Simulation summary

[PBEsol+D3(BJ)] RbCaBrI2(010) slab (P21/m, no. 11), film thickness 4.6 Å: electron affinity (EA) = 2.36 eV